formula & space group & system & functional & remark & result \\
\hline
ordered ZnTe$_{0.125}$Se$_{0.875}$ & F$\bar{4}$3m, No. 216 & free carriers (electrons) & HSE06 + spin-orbit coupling & - & Seebeck coefficient S at T = 600 K and doping concentration 1e+18 cm⁻³ -332 uV/K; Seebeck coefficient S at T = 600 K and doping concentration 1e+19 cm⁻³ -152 uV/K; Seebeck coefficient S at T = 600 K and doping concentration 1e+20 cm⁻³ -46 uV/K \\
farringtonite (Mg$_{3}$(PO$_{4}$)$_{2}$) & - & holes in the valence band & HSE06 + spin-orbit coupling & The holes are so heavy that they may hop rather than move in bands, which the calculation assumes & Seebeck coefficient S at T = 600 K and doping concentration 1e+18 cm⁻³ 834 uV/K; Seebeck coefficient S at T = 600 K and doping concentration 1e+19 cm⁻³ 636 uV/K; Seebeck coefficient S at T = 600 K and doping concentration 1e+20 cm⁻³ 438 uV/K; Seebeck coefficient S at T = 600 K and doping concentration 1e+21 cm⁻³ 239 uV/K \\
RbAl(SO$_{4}$)$_{2}$ & P$\bar{3}$m1, No. 164 & free carriers (electrons) & r²SCAN + spin-orbit coupling & - & Seebeck coefficient S at T = 600 K and doping concentration 1e+18 cm⁻³ -500 uV/K; Seebeck coefficient S at T = 600 K and doping concentration 1e+19 cm⁻³ -304 uV/K; Seebeck coefficient S at T = 600 K and doping concentration 1e+20 cm⁻³ -129 uV/K \\
lithium barium magnesium germanide Li$_{2}$BaMg$_{2}$Ge$_{2}$ & R$\bar{3}$m, No. 166 & holes in the valence band & HSE06 + spin-orbit coupling & - & Seebeck coefficient S at T = 600 K and doping concentration 1e+18 cm⁻³ -48 uV/K; Seebeck coefficient S at T = 600 K and doping concentration 1e+19 cm⁻³ -39 uV/K; Seebeck coefficient S at T = 600 K and doping concentration 1e+20 cm⁻³ 54 uV/K; Seebeck coefficient S at T = 600 K and doping concentration 1e+21 cm⁻³ 47 uV/K \\
potassium praseodymium sulfide KPrS$_{2}$ & R$\bar{3}$m, No. 166 & free carriers (electrons) & r²SCAN + spin-orbit coupling & - & Seebeck coefficient S at T = 600 K and doping concentration 1e+18 cm⁻³ -628 uV/K; Seebeck coefficient S at T = 600 K and doping concentration 1e+19 cm⁻³ -430 uV/K; Seebeck coefficient S at T = 600 K and doping concentration 1e+20 cm⁻³ -238 uV/K; Seebeck coefficient S at T = 600 K and doping concentration 1e+21 cm⁻³ -85 uV/K \\
Li$_{5}$NBr$_{2}$ & Immm, No. 71 & free carriers (electrons) & HSE06 + spin-orbit coupling & - & Seebeck coefficient S at T = 600 K and doping concentration 1e+18 cm⁻³ -456 uV/K; Seebeck coefficient S at T = 600 K and doping concentration 1e+19 cm⁻³ -262 uV/K; Seebeck coefficient S at T = 600 K and doping concentration 1e+20 cm⁻³ -99 uV/K \\
MgBeSi$_{2}$P$_{4}$ & I$\bar{4}$, No. 82 & holes in the valence band & r²SCAN + spin-orbit coupling & - & Seebeck coefficient S at T = 600 K and doping concentration 1e+18 cm⁻³ 709 uV/K; Seebeck coefficient S at T = 600 K and doping concentration 1e+19 cm⁻³ 511 uV/K; Seebeck coefficient S at T = 600 K and doping concentration 1e+20 cm⁻³ 317 uV/K; Seebeck coefficient S at T = 600 K and doping concentration 1e+21 cm⁻³ 145 uV/K \\
SrZnOSe & P6$_{3}$mc, No. 186 & free carriers (electrons) & HSE06 + spin-orbit coupling & - & Seebeck coefficient S at T = 600 K and doping concentration 1e+18 cm⁻³ -395 uV/K; Seebeck coefficient S at T = 600 K and doping concentration 1e+19 cm⁻³ -206 uV/K; Seebeck coefficient S at T = 600 K and doping concentration 1e+20 cm⁻³ -70 uV/K \\
titanium nickel germanide TiNiGe & Pnma, No. 62 & holes in the valence band & r²SCAN + spin-orbit coupling & The undoped crystal's own electrons and holes change the coefficient by 10 μV/K or more up to 10²¹ per cm³ at 300 K, up to 10²¹ at 600 K and up to 10²¹ at 900 K, and the second set's often at heavier doping and lower temperature too. Those values, of which some even have their sign reversed, hang on the overlap, and on giving electrons and holes the same relaxation time. HSE06 gives these bands no gap & Seebeck coefficient S at T = 600 K and doping concentration 1e+18 cm⁻³ -33 uV/K; Seebeck coefficient S at T = 600 K and doping concentration 1e+19 cm⁻³ -32 uV/K; Seebeck coefficient S at T = 600 K and doping concentration 1e+20 cm⁻³ -25 uV/K; Seebeck coefficient S at T = 600 K and doping concentration 1e+21 cm⁻³ 37 uV/K \\
In$_{2}$TeS$_{4}$ & I4/m, No. 87 & holes in the valence band & r²SCAN + spin-orbit coupling & - & Seebeck coefficient S at T = 600 K and doping concentration 1e+18 cm⁻³ 791 uV/K; Seebeck coefficient S at T = 600 K and doping concentration 1e+19 cm⁻³ 592 uV/K; Seebeck coefficient S at T = 600 K and doping concentration 1e+20 cm⁻³ 394 uV/K; Seebeck coefficient S at T = 600 K and doping concentration 1e+21 cm⁻³ 195 uV/K \\
CaRh2B2 & Fddd & electrons & HSE06 + spin-orbit coupling & - & Seebeck coefficient S at T = 600 K and doping concentration 1e+18 cm⁻³ 7 uV/K; Seebeck coefficient S at T = 600 K and doping concentration 1e+19 cm⁻³ 7 uV/K; Seebeck coefficient S at T = 600 K and doping concentration 1e+20 cm⁻³ 6 uV/K; Seebeck coefficient S at T = 600 K and doping concentration 1e+21 cm⁻³ -4 uV/K \\
AgBi(SO$_{4}$)$_{2}$ & R$\bar{3}$, No. 148 & holes in the valence band & r²SCAN + spin-orbit coupling & - & Seebeck coefficient S at T = 600 K and doping concentration 1e+18 cm⁻³ 796 uV/K; Seebeck coefficient S at T = 600 K and doping concentration 1e+19 cm⁻³ 597 uV/K; Seebeck coefficient S at T = 600 K and doping concentration 1e+20 cm⁻³ 399 uV/K; Seebeck coefficient S at T = 600 K and doping concentration 1e+21 cm⁻³ 200 uV/K \\